DFT results

compound  case  functional  remark  electron affinity [eV]
Ga2 In2 Se3 Te1  nanosheet  GGA-PBEsol  doubtful  4.14